DFT results

Al2Cu4TiSc (I4_1/amd), (110) surface, 8.6 Å film | r2SCAN | calculated band gap: 0.0 eV